DFT results

Q: What does r²SCAN+D4 give for Mg2 O3 Zn1 in P-3m1 (+1.6% [0001] uniaxial strain)?
A: The hole mass (harmonic mean over directions) is 1.098 m_e, the energy relative to the unstrained cell is 2.403 meV/atom and the uniaxial stress, positive in tension is 5.161 GPa.

Task: estimate the GGA-PBE result for Ga1 In2 O6 Sc1 in R3 ((0001) biaxial strain, ε = -1%) (remark: doubtful).
Answer: hole mass (harmonic mean over directions) 2.845 m_e

Q: What does GGA-PBEsol give for Cu2GaAlO4 in Pnnm (-4.5% biaxial strain in the (001) plane, other dimensions held) (remark: doubtful)?
A: The hole mass (harmonic mean over directions) is 2.136 m_e.

Q: What does PBEsol+D3 give for Al1 Ga1 P2 in Cm (+1.2% [010] uniaxial strain)?
A: The hole mass (harmonic mean over directions) is 0.360 m_e.

Task: estimate the SCAN result for Cs1 Li2 Sb1 in Fm-3m.
Answer: hole mass (harmonic mean over directions) 0.250 m_e

Task: estimate the mBJ result for Cs1 F2 K1 in R-3m (same cell size and shape as CsAgF2) (remark: doubtful).
Answer: hole mass (harmonic mean over directions) 7.833 m_e

Task: estimate the GGA-PBEsol result for Bi1 Nb1 O4 in P-4m2.
Answer: hole mass (harmonic mean over directions) 0.737 m_e

Q: What does GLLB-SC give for a two-dimensional crystal of Hf3 Se8 Ti1 (+1% in-plane uniaxial strain perpendicular to the shortest lattice vector)?
A: The hole mass (harmonic mean over directions) is 0.196 m_e.